Calculated properties

Calculations on InGeSe₃ (space group R-3) with G0W0 with the Wannier-Mott model (from r²SCAN) (remark: with the binding by the Wannier-Mott model) yield a lowest direct exciton energy (G0W0+BSE) of 1.93 eV. Calculations on TaNbO₄ (space group I4₁) with G0W0 with the Bethe-Salpeter equation (from r²SCAN) yield a lowest direct exciton energy (G0W0+BSE) of 1.03 eV and a calculated binding energy of the exciton associated with the optical gap of 0.13 eV.